crystal	symmetry	functional	current weighted mean free path at 300 K [nm]	size of the currents spin polarisation [%]
LaMn2Ge2	I4/mmm	GGA-PBEsol	1.7	0.0